B3LYP-D4/C-PCM with no outer waters run on monoanion [Ru(C₂H₅O₇P₂)(OH)(H₂O)₃]⁻ in water solution, octahedral, doublet, ligand bound by 2 phosphoryl O, protonated at alcohol O and phosphoryl O; ligand, in any protonation state: 1-hydroxyethane-1,1-diphosphonate finished: highest harmonic wavenumber = 3799 cm-1
DFT (r2SCAN) run on amorphous In-Ga-Zn oxide (In:Ga:Zn = 2:1:1), O atom (bonded to 4 In at 2.17 to 2.32 Å), defect-free, quenched sample 3 (remark: such values missed their lab check; a learned potential made the glass) finished: quadrupole coupling C_Q of ¹⁷O = -2.90 MHz, field-gradient asymmetry η = 0.16
DFT (r2SCAN) run on low-density amorphous structure of InGaZnO₄ at 5.53 grams per cubic centimetre, In atom (bonded to 5 O; 3.04 Å from the defect) at an O vacancy (charge 0; the missing O was bonded to 3 In and 1 Ga; nearest metals In at 2.2 Å, Ga at 2.2 Å, In at 2.4 Å, In at 2.8 Å and In at 3.0 Å) (remark: such values missed their lab check, which had only other elements; a learned potential made the glass; the sign means little, as η is near 1) finished: quadrupole coupling C_Q of ¹¹⁵In = 74 MHz, field-gradient asymmetry η = 0.96
ωB97X-D3(BJ) run on gaseous RuMe2, name: dimethylruthenium finished: Hirshfeld charge on the Ru atom = 0.37 e, Hirshfeld charge on each methyl ligand = -0.18 e, Hirshfeld spin population on the Ru atom = 1.95, Hirshfeld spin population on each methyl ligand = 0.03
RPBE//rev-vdW-DF2 run on reaction Ti(CH3)Cl3* + Al* → Ti(CH3)Cl2* + AlCl* on Al-terminated γ-TiAl(110) (remark: this method puts whole depositions too far uphill; may include the slab's own magnetism) finished: reaction energy (each species adsorbed separately) = -0.62 eV
G0W0@r²SCAN + r²SCAN relaxation energies run on triclinic ordered Hf₀.₅Zr₀.₅O₂ in P1̄, As-for-O substitution, at the 2i position of the ordered alloy, a site surrounded by 1 Hf, 2 Zr and 1 O atoms at 2.20 Å on average (remark: an unsure finite-size correction; the host's gap may be too narrow; not converged with the cell's size; not checked against measurements) finished: transition level above valence band (+5/+3) = 1.91 eV
HSE06 on r²SCAN geometries run on amorphous In-Ga-Zn-O (In:Ga:Zn = 3:1:1), O atom (bonded to 2 In, 1 Ga and 1 Zn; 3.07 Å from the defect) at an O vacancy (charge +2; the missing O was bonded to 3 In; nearest metals In at 2.2 Å, In at 2.2 Å, In at 2.7 Å, In at 3.4 Å and In at 3.6 Å) (remark: such values missed their lab check; a learned potential made the glass; includes a lasting rearrangement of the glass) finished: quadrupole coupling C_Q of ¹⁷O = -3.20 MHz
ωB97M-V/SMD//B3LYP-D4 run on the aqueous cleavage of the Si-F bond of Si(OSiH3)(OH)2-F (a cluster model of fluorinated SiO2) by OH⁻, 3 further explicit waters, etchant at 1 mol/L, associative path (remark: this method missed its lab check) finished: Gibbs energy barrier at 25 °C (largest rise from the reactants or any minimum reached first) = 50.1 kJ/mol, log10 of the Eyring rate per bond in s⁻¹ (25 °C, 1 mol/L of etchant) = 4.0, log10 of the second-order Eyring rate constant per bond in L mol⁻¹ s⁻¹ (25 °C, dilute limit) = 8.4
r²SCAN+rVV10 on rev-vdW-DF2 geometries run on Au single atom on a free-standing 1H-TaS₂ monolayer with a single O-for-S substitution in the top S layer (remark: this method missed its lab check; noisy, as this method makes the sheet falsely magnetic) finished: binding energy (at its deepest site, against the free atom, positive if bound) = 1.87 eV, energy relative to the free atom (at the transition state for passing through) = 1.12 eV, energy relative to an adatom on the pristine sheet (at its deepest site) = -0.16 eV, energy relative to an adatom on the pristine sheet (at the transition state for passing through) = 2.83 eV
r²SCAN on r²SCAN+rVV10 geometries run on Si₀.₅Ge₀.₅(100)(2×1) surface with one hydrogen atom bonded to each end of every dimer, F atom (in C4F6; bonded to C; F-C 1.34 Å; one of 3 alike) of reacted hexafluorobutadiene (inserted into a surface Ge-Si bond), at a coverage of 0.82/nm² (remark: one random arrangement of the alloy; other products may be lower) finished: Bader charge of F (ground state) = -0.65 e, Bader charge of F (with the core hole, counting its charge) = 0.06 e, adsorbate's gain of Bader electrons with the core hole (which overstates the charge transfer) = 0.26, range of the initial-state F 1s shifts over the like atoms (highest less lowest) = 0.14 eV
r²SCAN+rVV10 run on SnI₄ on hydroxylated α-Al₂O₃(0001) with 15.3 bridging OH per nm², 0.73 intact molecules per nm² (remark: not checked against measurements) finished: adsorption energy (negative if bound) = -0.68 eV
HSE06 on r²SCAN geometries run on amorphous Ga₂O₃ (a-Ga₂O₃), H on metal at interstitial H (charge -1) (remark: such values missed their lab check, which had only other elements; a learned potential made the glass; some sites aren't minima in HSE06; some sites include a lasting rearrangement of the glass; most sites probably have a lower form) finished: size of the quadrupole coupling C_Q of ²H (mean over 16 sites) = 0.078 MHz, size of the quadrupole coupling C_Q of ²H (lowest of 16 sites) = 0.045 MHz, size of the quadrupole coupling C_Q of ²H (highest of 16 sites) = 0.109 MHz, scatter (1σ) of the size of the quadrupole coupling C_Q of ²H (over 16 sites) = 0.016 MHz, size of the quadrupole coupling C_Q of ²H (mean over the 9 sites where it's bonded to 1 Ga) = 0.079 MHz, size of the quadrupole coupling C_Q of ²H (mean over the 7 sites where it's bonded to 2 Ga) = 0.076 MHz